Calculated properties

When an O atom (bonded to 3 In; 2.50 Å from the defect) at interstitial H (charge -1; as H on metal; nearest metals In at 1.8 Å, In at 2.0 Å, In at 3.1 Å, In at 3.2 Å and In at 3.2 Å) in amorphous In2O3 is calculated with LAK on r2SCAN geometries (remark: such values missed their lab check; a learned potential made the glass; usually not the lowest form at this charge), the ¹⁷O quadrupolar coupling constant C_Q is 3.62 MHz.

When hafnium-site gallium adjacent to the oxygen vacancy (Ga_Hf–V_O) in ordered Hf₀.₅Zr₀.₅O₂ (#7) (2Hf+1Zr-coordinated O site (mean 2.11 Å), net spin polarization 1 μB in the 0 charge state and 0 μB in the -1 charge state) is calculated with HSE06 (remark: one charge is never the lowest (negative U); one vibration describes it poorly; such values missed their lab check), the SHR in charge state 0, from the geometry of charge state -1 is 67, the effective phonon frequency ħΩ for charge state 0 in the 0/-1 configuration coordinate diagram is 23 meV, the SHR in charge state -1, from the geometry of charge state 0 is 74, the effective phonon frequency ħΩ for charge state -1 in the 0/-1 configuration coordinate diagram is 19 meV and the 0 K emission peak width (FWHM) for capture of a CBM electron by the 0 charge state is 0.44 eV.

We ran r2SCAN on indium diffusion by exchange with a vacancy in trigonal W₂C (tungsten semicarbide) (#162) (substituting for W, as a complex with a vacant W site) (remark: this method missed its lab check) and found that its diffusion activation energy at constant vacancy concentration is 2.73 eV.

We ran r2SCAN on Hg-doped InAs (F-43m, 6.25% of In sites substituted, 1.1×10²¹ cm⁻³) (periodic doping, neutral charge state, lattice vectors held at pristine r2SCAN+rVV10 values, SOC off) (remark: not checked against measurements) and found that its εv − εF for the undoped host with a jellium background at matched hole concentration is 0.280 eV.

When the reaction Ir(cod)(Cp)* → Ir(cod)* + (Cp)* on Ir(211) (cod: 1,5-cyclooctadiene) is calculated with RPBE//rev-vdW-DF2 (remark: the path may rise further; only an estimate, as no saddle converged), the ETS − E(gas-phase reactant) is -0.08 eV.

We ran RPBE//rev-vdW-DF2 on (CH₃)₂NNH₂(ads) → N(CH₃)₂(ads) + NH₂(ads) on ethylbenzene-precovered Ru(0001) (1.3 PhEt per nm²) (1.59 nm² cell, PhEt: ethylbenzene) and found that its energy barrier for the surface reaction from the adsorbed initial state is 0.51 eV.

We ran r2SCAN+rVV10 on one Sc atom on free-standing monolayer 1H-MoTe2 with one Te vacancy in the upper face (where it lands from below) (remark: this method missed its lab check) and found that its vertical displacement from the sheet midplane, upward positive is -3.52 Å.

We ran r2SCAN on an extra Au atom in organosilicate glass (SiCOH) with one methyl group to each Si (charge 0, mean over cells' lowest sites) (remark: this method missed its lab check; the glass is a bond-switching model) and found that its shortest Au–X distance (X = any atom) is 2.12 Å.

When the elementary step SiHCl₃* → SiCl₃* + H* on the Si termination of TaSi₂(101̄2) at 15.7 nm⁻² F precoverage (surface cell area 1.53 nm²) is calculated with r2SCAN+rVV10//rev-vdW-DF2 (remark: the same calculation in rev-vdW-DF2 missed its lab check on clean surfaces' barriers; the surface itself rearranges; the layer rearranges into a lower form than its reference; the layer has a lower arrangement that the search missed; counts from the reactant's rearranged layer; the top may be too high, as its layer is in a higher form than the reactant's; the search may have missed a lower arrangement of the layer; may include a further rebuilding of the surface), the energy barrier for the surface reaction from the adsorbed initial state is 2.25 eV.

We ran PBEsol ΔSCF on r2SCAN+rVV10 geometries on a C atom (bonded to O and 2 C) of intact adsorbed hexafluoroacetylacetone (enol) on clean In₀.₅Ga₀.₅As(110) slab (adsorption density 0.69 nm⁻²) (remark: not checked against measurements; the alloy is an ordered stand-in; less sure, as electrons probably drifted into a level that the hole pulls down) and found that its C 1s binding energy shift relative to C bonded to O and 2 C in gas-phase Hhfac (heavy-atom neighbors at 1.23, 1.43 and 1.54 Å) is -3.42 eV.

We ran RPBE-D3(0) on r2SCAN+rVV10 geometries on a single fluorine atom on a pristine suspended single-layer 1H-MoS₂ membrane (remark: barely checked against measurements) and found that its energy released on binding the free atom at its most stable site is 1.44 eV and its relative energy at the most stable site, ½ F₂ reference is -0.46 eV.

When zirconium-site lanthanum adjacent to zirconium-site silicon (La_Zr–Si_Zr) in baddeleyite (zirconium oxide) (C1-symmetric defect with net charge -1) is calculated with r2SCAN, the mean Si–O distance (defect Si to 4 O neighbours) is 1.655 Å and the net μ_spin is 0 μ_B.

We ran r2SCAN on interstitial O in Nb2N (P-31m) (under 1 bar of O2, if no compound forms) (remark: not checked against measurements; beyond the dilute limit, so only a formal value) and found that its log₁₀ ceq (dissolved O atoms per host atom, T = 100 °C) is 30.8, its log₁₀ ceq (dissolved O atoms per host atom, T = 400 °C) is 14.7 and its log₁₀ ceq (dissolved O atoms per host atom, T = 800 °C) is 7.3.

When a Zn atom (bonded to 5 O; 3.60 Å from the defect) at interstitial H (charge -1; as a hydroxyl; nearest metals Zn at 2.4 Å, Zn at 2.5 Å, In at 2.9 Å, Zn at 3.0 Å and In at 3.1 Å) in a-In-Zn-O (cation ratio In:Zn = 1:2) is calculated with HSE06 on r2SCAN geometries (remark: such values missed their lab check; a learned potential made the glass; it may ionize in a larger cell; metals trap two of the electrons, and in HSE06 such forms are almost never as stable as charge +1; includes a lasting rearrangement of the glass), the C_Q (e²qQ/h) of ⁶⁷Zn is -14.8 MHz.

We ran RPBE on an O dangling bond (backed by two Hf) near the interface of amorphous HfO2 on monolayer WS2 (1.5 Å into the amorphous HfO2 from interface 2, total charge 0, reaction: O-H → bare O + H on a nearby anion) (remark: one path at one site in one model; not checked against measurements) and found that its activation energy of the forward reaction is 0.44 eV, its reverse reaction barrier is 0.19 eV and its energy of reaction (final minus initial state) is 0.25 eV.

We ran r2SCAN+rVV10 on a loss peak (mostly the Si-O stretch of O bonded to Hf and Si) in the infrared difference spectrum (after less before, reacting groups only, field normal to the surface, 20 cm-1 line width) of the step Hf-O-H* + Zr(NMe2)4 → Hf-O-Zr(NMe2)3* + HNMe2 (earlier: HfCl4 binds at O-H and loses Cl as HCl, then H2O replaces the grafted group's Cl with OH, releasing HCl (three times)) on α-cristobalite SiO2(101) with 4.9 single silanols per nm² (1.6 nm² cell) (remark: such values missed their lab check in r2SCAN+rVV10; the product may have lower forms) and found that its harmonic vibrational wavenumber ν̃ is 1055 cm^-1.